Simulation summary

Crystal  Case  Method  Remark  Result
Mo(CO)₆ on clean monoclinic WO₃(001)  intact molecule, surface coverage 0.92 nm^-2  r2SCAN+rVV10  -  surface preparation energy (distortion to the adsorption geometry) 0.07 eV; adsorbate distortion energy 0.03 eV; ΔE$_{int}$ of the deformed adsorbate and slab -0.99 eV; E$_{c}$^nl contribution to E$_{ads}$ -0.48 eV
Me2NNH2 adsorbed on α-cristobalite SiO2(101) with 4.9 single silanols per nm²  molecular adsorption, coverage 0.61 nm⁻²  r2SCAN+rVV10  -  surface preparation energy (distortion to the adsorption geometry) 0.31 eV; adsorbate distortion energy 0.02 eV; ΔE$_{int}$ of the deformed adsorbate and slab -1.35 eV; E$_{c}$^nl contribution to E$_{ads}$ -0.18 eV
BuSH adsorbed on bare cubic TaN(100), distorted  coverage 0.65 per nm², intact  r2SCAN+rVV10  the thin slab distorts; the surface is metastable, as it has a lower form  surface preparation energy (distortion to the adsorption geometry) 0.14 eV; adsorbate distortion energy 0.05 eV; ΔE$_{int}$ of the deformed adsorbate and slab -1.57 eV; E$_{c}$^nl contribution to E$_{ads}$ -0.54 eV
SiCl$_{4}$ on the (100)-(2×1) face of diamond with one H per dimer atom  molecular adsorption, coverage 0.99 nm⁻²  r2SCAN+rVV10  -  surface preparation energy (distortion to the adsorption geometry) 0.00 eV; adsorbate distortion energy 0.00 eV; ΔE$_{int}$ of the deformed adsorbate and slab -0.35 eV; E$_{c}$^nl contribution to E$_{ads}$ -0.29 eV; ΔZPE of adsorption 0.01 eV; highest adsorbate harmonic frequency 616 cm^-1
HCOOH adsorbed at the hydroxylated (111) facet of bixbyite-structured Y$_{2}$O$_{3}$ bearing 3.1 bridging OH groups per nm²  molecular adsorption, coverage 0.52 nm⁻²  r2SCAN+rVV10  at best metastable, as a reacted form is lower in r2SCAN+rVV10  surface preparation energy (distortion to the adsorption geometry) 0.94 eV; adsorbate distortion energy 2.57 eV; ΔE$_{int}$ of the deformed adsorbate and slab -5.05 eV; E$_{c}$^nl contribution to E$_{ads}$ -0.24 eV; ΔZPE of adsorption 0.04 eV; highest adsorbate harmonic frequency 3806 cm^-1
benzene adsorbed on β-Si3N4(0001) with 6.0 NH2 and 6.0 NH per nm²  molecular adsorption, coverage 0.67 nm⁻²  r2SCAN+rVV10  -  surface preparation energy (distortion to the adsorption geometry) 0.01 eV; adsorbate distortion energy 0.00 eV; ΔE$_{int}$ of the deformed adsorbate and slab -0.38 eV; E$_{c}$^nl contribution to E$_{ads}$ -0.25 eV
acetic acid adsorbed on Si(100)-(2×1), with one H on each dimer atom  molecular adsorption, coverage 0.85 nm⁻²  r2SCAN+rVV10  at best metastable, as a reacted form is lower in r2SCAN+rVV10  surface preparation energy (distortion to the adsorption geometry) 0.01 eV; adsorbate distortion energy 0.01 eV; ΔE$_{int}$ of the deformed adsorbate and slab -0.38 eV; E$_{c}$^nl contribution to E$_{ads}$ -0.21 eV
GaMe3 adsorbed on bare α-MoO3(010)  coverage 0.77 per nm², intact  r2SCAN+rVV10  the gap nearly closes, so it's sensitive to the cell and method; at best metastable, as a reacted form is lower in r2SCAN+rVV10  surface preparation energy (distortion to the adsorption geometry) 0.04 eV; adsorbate distortion energy 0.06 eV; ΔE$_{int}$ of the deformed adsorbate and slab -0.66 eV; E$_{c}$^nl contribution to E$_{ads}$ -0.33 eV
atomic Cl adsorbed on bare CoSi2(111), ending in a Si-Co-Si trilayer  coverage 0.91 per nm²  r2SCAN+rVV10  -  surface preparation energy (distortion to the adsorption geometry) 0.19 eV; ΔE$_{int}$ of the deformed adsorbate and slab -3.64 eV; E$_{c}$^nl contribution to E$_{ads}$ -0.15 eV; ΔZPE of adsorption 0.03 eV; highest adsorbate harmonic frequency 453 cm^-1
Ti(NEt2)4 adsorbed on hydroxylated α-Al2O3(0001), with 15.3 bridging OH per nm²  molecular adsorption, coverage 0.73 nm⁻²  r2SCAN+rVV10  -  surface preparation energy (distortion to the adsorption geometry) 0.02 eV; adsorbate distortion energy 0.14 eV; ΔE$_{int}$ of the deformed adsorbate and slab -1.33 eV; E$_{c}$^nl contribution to E$_{ads}$ -0.92 eV
acetylacetone (enol) adsorbed on TiN(111), with a full layer of O in the places of the next N, and H on one O in three  molecular adsorption, coverage 1.08 nm⁻²  r2SCAN+rVV10  an idealized termination  surface preparation energy (distortion to the adsorption geometry) 0.07 eV; adsorbate distortion energy 0.03 eV; ΔE$_{int}$ of the deformed adsorbate and slab -1.14 eV; E$_{c}$^nl contribution to E$_{ads}$ -0.45 eV
Zr(NMe2)4 adsorbed on hydroxylated wurtzite ZnO(10-10), with 3.0 terminal OH, 3.0 bridging OH and 3.0 H2O per nm²  molecular adsorption, coverage 0.75 nm⁻²  r2SCAN+rVV10  the gap nearly closes, so it's sensitive to the cell and method; at best metastable, as a reacted form is lower in r2SCAN+rVV10; a bond of the surface opens  surface preparation energy (distortion to the adsorption geometry) 0.77 eV; adsorbate distortion energy 0.63 eV; ΔE$_{int}$ of the deformed adsorbate and slab -2.84 eV; E$_{c}$^nl contribution to E$_{ads}$ -0.84 eV
Hf(NEtMe)4 adsorbed on bare monoclinic HfO2(-111)  molecular adsorption, coverage 0.76 nm⁻²  r2SCAN+rVV10  -  surface preparation energy (distortion to the adsorption geometry) 1.44 eV; adsorbate distortion energy 2.79 eV; ΔE$_{int}$ of the deformed adsorbate and slab -7.98 eV; E$_{c}$^nl contribution to E$_{ads}$ -1.36 eV
TiCl4 adsorbed on bare zinc-blende ZnS(110)  molecular adsorption, coverage 0.82 nm⁻²  r2SCAN+rVV10  -  surface preparation energy (distortion to the adsorption geometry) 0.64 eV; adsorbate distortion energy 1.44 eV; ΔE$_{int}$ of the deformed adsorbate and slab -2.91 eV; E$_{c}$^nl contribution to E$_{ads}$ -0.46 eV; ΔZPE of adsorption 0.02 eV; highest adsorbate harmonic frequency 473 cm^-1
BF$_{3}$ adsorbed on the clean MgO(100) surface  molecular adsorption, coverage 0.71 nm⁻²  r2SCAN+rVV10  -  surface preparation energy (distortion to the adsorption geometry) 0.56 eV; adsorbate distortion energy 2.12 eV; ΔE$_{int}$ of the deformed adsorbate and slab -4.99 eV; E$_{c}$^nl contribution to E$_{ads}$ -0.20 eV; ΔZPE of adsorption 0.04 eV; highest adsorbate harmonic frequency 1135 cm^-1
adsorbed COS on an unsupported MoS$_{2}$ monolayer  molecular adsorption, coverage 0.72 nm⁻²  r2SCAN+rVV10  -  surface preparation energy (distortion to the adsorption geometry) 0.00 eV; adsorbate distortion energy 0.00 eV; ΔE$_{int}$ of the deformed adsorbate and slab -0.21 eV; E$_{c}$^nl contribution to E$_{ads}$ -0.16 eV; ΔZPE of adsorption 0.01 eV; highest adsorbate harmonic frequency 2104 cm^-1
CH4 adsorbed on fluorinated rutile TiO2(110), with 5.2 terminal F and 5.2 bridging F per nm²  coverage 0.87 per nm², intact  r2SCAN+rVV10  the surface is metastable, as it has a lower form  surface preparation energy (distortion to the adsorption geometry) 0.00 eV; adsorbate distortion energy 0.00 eV; ΔE$_{int}$ of the deformed adsorbate and slab -0.13 eV; E$_{c}$^nl contribution to E$_{ads}$ -0.09 eV; ΔZPE of adsorption 0.03 eV; highest adsorbate harmonic frequency 3147 cm^-1
atomic hydrogen adsorbate on unpassivated TiC(100)  0.82 adsorbates per nm²  r2SCAN+rVV10  -  surface preparation energy (distortion to the adsorption geometry) 0.12 eV; ΔE$_{int}$ of the deformed adsorbate and slab -2.97 eV; E$_{c}$^nl contribution to E$_{ads}$ -0.03 eV; ΔZPE of adsorption 0.18 eV; highest adsorbate harmonic frequency 2726 cm^-1
Hf(NMe2)4 adsorbed on bare InP(110)  molecular adsorption, coverage 0.68 nm⁻²  r2SCAN+rVV10  -  surface preparation energy (distortion to the adsorption geometry) 0.38 eV; adsorbate distortion energy 1.26 eV; ΔE$_{int}$ of the deformed adsorbate and slab -3.75 eV; E$_{c}$^nl contribution to E$_{ads}$ -0.82 eV
SiF$_{2}$ on Ru(0001) with every fcc hollow filled by H  molecular adsorption, coverage 0.99 nm⁻²  r2SCAN+rVV10  a bond of the surface opens  surface preparation energy (distortion to the adsorption geometry) 1.00 eV; adsorbate distortion energy 0.00 eV; ΔE$_{int}$ of the deformed adsorbate and slab -3.38 eV; E$_{c}$^nl contribution to E$_{ads}$ -0.27 eV; ΔZPE of adsorption 0.07 eV; highest adsorbate harmonic frequency 887 cm^-1
EtSH adsorbed on bare AlN(10-10)  coverage 1.08 per nm², intact  r2SCAN+rVV10  at best metastable, as a reacted form is lower in r2SCAN+rVV10  surface preparation energy (distortion to the adsorption geometry) 0.13 eV; adsorbate distortion energy 0.05 eV; ΔE$_{int}$ of the deformed adsorbate and slab -1.60 eV; E$_{c}$^nl contribution to E$_{ads}$ -0.27 eV
O adsorbed on a freestanding WSe$_{2}$ monolayer  0.66 adsorbates per nm²  r2SCAN+rVV10  -  surface preparation energy (distortion to the adsorption geometry) 0.83 eV; ΔE$_{int}$ of the deformed adsorbate and slab -3.99 eV; E$_{c}$^nl contribution to E$_{ads}$ -0.15 eV; ΔZPE of adsorption 0.11 eV; highest adsorbate harmonic frequency 721 cm^-1
MoCl$_{5}$ adsorbed on the clean RuAl(110) surface  molecular adsorption, coverage 1.00 nm⁻²  r2SCAN+rVV10  at best metastable, as a reacted form is lower in r2SCAN+rVV10  surface preparation energy (distortion to the adsorption geometry) 0.72 eV; adsorbate distortion energy 2.23 eV; ΔE$_{int}$ of the deformed adsorbate and slab -8.06 eV; E$_{c}$^nl contribution to E$_{ads}$ -0.74 eV; ΔZPE of adsorption 0.03 eV; highest adsorbate harmonic frequency 341 cm^-1
SiMe2Cl2 adsorbed on bare NiAl(110)  molecular adsorption, coverage 1.08 nm⁻²  r2SCAN+rVV10  at best metastable, as a reacted form is lower in r2SCAN+rVV10  surface preparation energy (distortion to the adsorption geometry) 0.00 eV; adsorbate distortion energy 0.00 eV; ΔE$_{int}$ of the deformed adsorbate and slab -0.42 eV; E$_{c}$^nl contribution to E$_{ads}$ -0.30 eV
SiCl4 adsorbed on GaN(0001), with OH on three in four of the top Ga atoms and H2O on the rest  coverage 0.95 per nm², intact  r2SCAN+rVV10  partly dissociated, with a bond stretched by over 18%; the slab has an unscreened polarization field; the surface is metastable, as it has a lower form; at best metastable, as a reacted form is lower in r2SCAN+rVV10; a bond of the surface opens  surface preparation energy (distortion to the adsorption geometry) 2.97 eV; adsorbate distortion energy 4.06 eV; ΔE$_{int}$ of the deformed adsorbate and slab -7.79 eV; E$_{c}$^nl contribution to E$_{ads}$ -0.47 eV; ΔZPE of adsorption 0.03 eV; highest adsorbate harmonic frequency 1032 cm^-1
atomic hydrogen adsorbate on unpassivated ZrN(100)  0.73 adsorbates per nm²  r2SCAN+rVV10  the program warned about an electronic state  surface preparation energy (distortion to the adsorption geometry) 0.37 eV; ΔE$_{int}$ of the deformed adsorbate and slab -3.03 eV; E$_{c}$^nl contribution to E$_{ads}$ 0.00 eV; ΔZPE of adsorption 0.14 eV; highest adsorbate harmonic frequency 1419 cm^-1
AlMe2Cl adsorbed on bare tetragonal W2N(001), of the β-Mo2N type  molecular adsorption, coverage 0.68 nm⁻²  r2SCAN+rVV10  the surface is metastable, as it has a lower form  surface preparation energy (distortion to the adsorption geometry) 0.46 eV; adsorbate distortion energy 4.39 eV; ΔE$_{int}$ of the deformed adsorbate and slab -8.06 eV; E$_{c}$^nl contribution to E$_{ads}$ -0.64 eV
Et2O adsorbed on bare Cu(111)  coverage 1.14 per nm², intact  r2SCAN+rVV10  -  surface preparation energy (distortion to the adsorption geometry) 0.05 eV; adsorbate distortion energy 0.14 eV; ΔE$_{int}$ of the deformed adsorbate and slab -0.91 eV; E$_{c}$^nl contribution to E$_{ads}$ -0.43 eV
SiH(NMe2)3 adsorbed on hydroxylated hexagonal La2O3(0001), with 10.0 OH per nm²  molecular adsorption, coverage 0.83 nm⁻²  r2SCAN+rVV10  one of several forms of this termination; the surface is metastable, as it has a lower form  surface preparation energy (distortion to the adsorption geometry) 0.69 eV; adsorbate distortion energy 2.90 eV; ΔE$_{int}$ of the deformed adsorbate and slab -4.52 eV; E$_{c}$^nl contribution to E$_{ads}$ -0.68 eV
Hf(NEtMe)4 adsorbed on bare β-Ga2O3(010)  molecular adsorption, coverage 0.49 nm⁻²  r2SCAN+rVV10  partly dissociated, with a bond stretched by over 18%; the surface is metastable, as it has a lower form; a bond of the surface opens  surface preparation energy (distortion to the adsorption geometry) 2.85 eV; adsorbate distortion energy 4.78 eV; ΔE$_{int}$ of the deformed adsorbate and slab -12.90 eV; E$_{c}$^nl contribution to E$_{ads}$ -1.27 eV
Ti(OMe)4 adsorbed on bare C54-TiSi2(001)  coverage 0.64 per nm², intact  r2SCAN+rVV10  the thin slab distorts; the surface is metastable, as it has a lower form; a bond of the surface opens  surface preparation energy (distortion to the adsorption geometry) 1.25 eV; adsorbate distortion energy 3.42 eV; ΔE$_{int}$ of the deformed adsorbate and slab -8.54 eV; E$_{c}$^nl contribution to E$_{ads}$ -0.69 eV
Hf(NMe2)4 adsorbed on a free monolayer of h-BN  molecular adsorption, coverage 0.74 nm⁻²  r2SCAN+rVV10  -  surface preparation energy (distortion to the adsorption geometry) 0.01 eV; adsorbate distortion energy 0.17 eV; ΔE$_{int}$ of the deformed adsorbate and slab -0.82 eV; E$_{c}$^nl contribution to E$_{ads}$ -0.57 eV